Calculations on P substituting for S (PS) (site 2 of 4) in Zn$_5$S$_4$Te (Cm) (1/12 substitution) with TPSS (remark: doubtful) yield a net spin magnetization integrated over the cell of 0.203 μB and a maximum local spin moment of 0.037 μB. Calculations on WMo$_2$VS$_3$O$_5$ (Cm) with r²SCAN (remark: doubtful) yield a density of electronic states g(E) within roughly 0.4 eV on either side of the Fermi level of 0.177 states/eV per atom.